## Fe2Co2Ni [R3m], (11-20) surface, 4.9 Å film
PBEsol results
surface energy: 2.75 J/m²

## tetragonal ThAsS (101) surface [P4/nmm, No. 129], 7.2 Å film
r2SCAN results
surface energy: 0.92 J/m²

## Fe3Ni8 [C2/m], (001) surface, 8.6 Å film
SevenNet-0 (machine-learned potential) results
surface energy: 2.36 J/m²

## tetragonal CuCo2Zr3 (110) surface [P4/mmm, No. 123], 9.0 Å film
MACE-MPA-0 (machine-learned potential) results
surface energy: 1.41 J/m²

## rhombohedral Au2Pd3Ca (0001) surface [R-3m, No. 166], 14.0 Å film
AM05 results
remark: doubtful: it includes the strain energy of another functional's geometry
surface energy: 1.19 J/m²

## tetragonal Au6NiPd (100) surface [I4/mmm, No. 139], 8.1 Å film
HSE06 results
remark: doubtful: it includes the strain energy of another functional's geometry
surface energy: 1.11 J/m²

## trigonal IrBaSbO6 (11-20) surface [P312, No. 149], 10.6 Å film
r²SCAN+D3(BJ) results
remark: doubtful: it includes the strain energy of another functional's geometry
surface energy: 1.07 J/m²

## Cs2CaClI3 [Immm], (010) surface, 6.0 Å film
PBEsol results
surface energy: 0.11 J/m²

## Sc3HfSn2C2 [P3m1], (11-20) surface, 5.0 Å film
PET-MAD-S 1.6 (machine-learned potential) results
surface energy: 1.76 J/m²

## monoclinic MnCr5 (100) surface [C2/m, No. 12], 12.6 Å film
PBEsol results
remark: doubtful
surface energy: 3.68 J/m²

## orthorhombic BiAsSe (110) surface [Pnma, No. 62], 8.7 Å film
SevenNet-0 (machine-learned potential) results
surface energy: 0.15 J/m²

## RuCo5Al6 [Cmmm], (010) surface, 12.1 Å film
r2SCAN results
surface energy: 2.62 J/m²